Simulation summary

compound	symmetry	functional	volume per atom [Å3/atom]
NaLa2TaO6	P21/c	DFT (r2SCAN)	13.9
Co3Ga16Gd4	P4/mmm	DFT (r2SCAN)	17.3
CdCu2PbS3Se	Cm	DFT (r2SCAN)	22.9
AgCs2F6Ga	Fm-3m	HSE06+D3	16.9
Fe4Mn5O12	P-1	r2SCAN+U	11.2
F6H6O2Ti	P321	r2SCAN+rVV10	9.1
CN4Ti5	R-3m	optB86b-vdW	9.6
Ir3Ti4W	Im-3m	DFT (PBEsol)	14.7
Mg3Ir2P2	Cmcm	DFT (r2SCAN)	16.3
Bi2O7Ru2	Fd-3m	DFT (PBEsol)	12.2
ordered Cd0.25Zn0.75Se	P-43m	hybrid DFT (HSE06)	24.5
Ag3Se3Y	P-31m	hybrid DFT (HSE06)	23.9